Calculated properties

CsRbBr2F2 in I4mm, no. 107, point defect Ba_Rb, 1 out of 5 | r2SCAN+D3(BJ)-ATM | substitution energy -3.1 eV
Ni2Au2In in C2/c, no. 15, point defect Sn_In, 1 out of 6 | HSE06 | substitution energy -0.1 eV
scheelite-type KRuO4, point defect Cs_K, 1 out of 4 | r2SCAN | substitution energy 0.1 eV
MoRuCoSi3 in R3m, no. 160, point defect W_Mo (4-fold site), 1 out of 6 | MACE-MPA-0 (machine-learned potential) | substitution energy 0.2 eV
D019 Ti3In, point defect Sn_Ti, 1 out of 18 | r2SCAN | substitution energy 0.0 eV
CdHg3SeTe3 in Amm2, no. 38, point defect Bi_Hg (next to 1 Se and 3 Te), 1 out of 12 | r2SCAN+SOC (remark: doubtful: it includes the strain energy of another functional's geometry) | substitution energy 1.3 eV
La2AgZn4Ge3 in C222, no. 21, point defect Al_Ge (4-fold site), 1 out of 9 | PBEsol | substitution energy 0.0 eV
NaC2O2 in P2_1/c, no. 14, point defect Ca_Na, 1 out of 8 | PBEsol | substitution energy -0.9 eV
V2MoAu in P4/mmm, no. 123, point defect Hg_Au, 1 out of 8 | MACE-MPA-0 (machine-learned potential) | substitution energy 0.6 eV
TiWMn4 in F-43m, Zr substituting for Ti, 1 in 4 | MACE-MPA-0 (machine-learned potential) | substitution energy 0.6 eV
Cd2HgSeTe2 in Cmc21, Cl substituting for Se, 1 in 6 | PBEsol (remark: doubtful: it relaxed to a cell whose proportions differ from the given one's by over 8%) | substitution energy 0.0 eV
Hf2Zr3Sb3 in P63/mcm, Nb substituting for Hf, 1 in 8 | MS1 (remark: doubtful: it includes the strain energy of another functional's geometry) | substitution energy 0.3 eV
CdAs2 in I4_122, no. 98, point defect Ca_Cd, 1 out of 16 | HSE06 | substitution energy -1.6 eV
NbRhNi2 in Pmmn, no. 59, point defect Pd_Rh, 1 out of 8 | mBEEF (remark: doubtful: it includes the strain energy of another functional's geometry) | substitution energy 0.4 eV
Ag2SeO3 in P2_1/c, no. 14, point defect Sb_Se, 1 out of 8 | LDA (remark: doubtful: it includes the strain energy of another functional's geometry) | substitution energy -1.1 eV
akimotoite (MgSiO3) in R-3, In substituting for Si, 1 in 8 | r2SCAN | substitution energy 6.9 eV